Calculated properties

With PBEsol on HSE06 geometries, we obtain for Ti substituting for Ga (Ti_Ga) in GaAs (net charge -1, total spin 1, approximate point group Td) a net spin on all the As atoms of 0.26 electrons, a net spin on all the Ga atoms of 0.26 electrons and a net spin on all the Ti atoms of 1.48 electrons. Calculations on As on Ga's site in zinc-blende GaP (F-43m) (charge -1, spin 1/2, about C3v symmetry) with PBEsol on HSE06 geometries (remark: a mean over unlike nuclei or directions) yield a net spin on all the As atoms of 0.26 electrons, a net spin on all the Ga atoms of 0.19 electrons and a net spin on all the P atoms of 0.55 electrons. With hybrid DFT (HSE06), we obtain for the N–As complex (N_C–As_C) in C (Fd3̄m) (+1 charge state, S = 1/2, symmetry close to Cs) a net spin on all the As atoms of 0.00 electrons, a net spin on all the C atoms of 0.83 electrons and a net spin on all the N atoms of 0.17 electrons.